crystal  space group  system  theory  remark  result
Hf₃InB(1 1 0) slab  Pm3̄m  half a layer of Hf termination above HfInB  r²SCAN  -  outer atoms move out from slab middle (Hf) -0.39 Å
4H-silicon carbide  P6₃mc  pair made of O replacing C and S replacing C  HSE  O_C–S_C(+4) may not be converged; shallow levels aren't counted  highest stable charge 4 e